We ran HSE06 on AgZn2GaO4 (Fmm2) and found that its theoretical band gap is 1.6 eV.

When Y3RhPd2InSn2 (Amm2) is calculated with vdW-DF3-opt2, the theoretical band gap is 0.0 eV.